Calculated properties

## gaseous RuOCl2⁻, doublet, anion of: dichlorooxoruthenium
ωB97M-V//ωB97X-D3(BJ) results
quartet-state electronic energy with respect to the doublet state: 0.30 eV

## amorphous InGaZnO4 (cooled at 270 K/ps), Zn atom (neighbours O at 2.01, 2.01, 2.06 and 2.06 Å; H at 2.02 Å; nearest metal Ga at 2.83 Å; 1.8 Å from the defect) at an O vacancy holding one H (charge 0; as H on metal; the missing O was bonded to 2 In, 1 Ga and 1 Zn; nearest metals Ga at 1.8 Å, Zn at 1.8 Å, In at 2.3 Å, In at 3.5 Å and In at 3.6 Å)
DFT (r2SCAN) results
remark: a learned potential made the glass; this form is never the stable one in HSE06
N_s↑ − N_s↓ in the atom's PAW sphere: 0.001 electrons
p contribution to the atom's net spin in its projector augmented-wave (PAW) sphere: 0.001 electrons
l = 2 spin population in the atom's PAW augmentation sphere: 0.005 electrons

## hydrogenated amorphous silicon carbide (SiC:H) with 42% H (modelled as Si40C44H60), reaction Si-H + NH3 → Si-NH2 + H2 of one molecule with one Si-H bond, at one 1.5 Å bond picked for a low product, with the attacked Si bonded to 1 H and 3 C, and the leaving H to 1 Si
r2SCAN+rVV10 results
remark: this method missed its lab check on reaction energies; the glass is a bond-switching model
Gibbs free energy of reaction at 25 °C with the byproduct released to the gas phase and each gas at 1 bar: -0.39 eV
Gibbs free energy of reaction at 400 °C with the byproduct released to the gas phase and each gas at 1 bar: -0.25 eV
Gibbs free energy of reaction at 900 °C with the byproduct released to the gas phase and each gas at 1 bar: -0.12 eV

## aqueous conversion of [Zr(C6H5O7)(OH)(H2O)4] (square antiprismatic, singlet, ligand bound by 1 alcohol O and 2 carboxyl O, protonated at carboxyl O) to [Zr(C6H6O7)(OH)2(H2O)] (octahedral, singlet, ligand bound by 1 alcohol OH and 2 carboxyl O, protonated at carboxyl O and coordinated alcohol O), balanced by liquid water; ligand, in any protonation state: citrate
PBE0-D3(BJ)/SMD//B3LYP-D4 with no outer waters results
remark: not checked against measurements
ΔG°(25 °C): -17.0 kJ/mol